At the BEEF-vdW level, cubic OsBaO3 shows a volume per atom of 13.5 Å^3/atom.